Computed values

When tetragonal Pr2MgNi2 (P4/mbm) is calculated with r²SCAN, the mass density is 6.37 g cm⁻³, the decomposition energy (negative if stable) is -11 meV atom⁻¹ and the D(E_F) is 0.68 per eV per atom.
We ran r²SCAN on hexagonal Ba2(BH4)P (P63mc) and found that its ΔH_f is -0.76 eV atom⁻¹.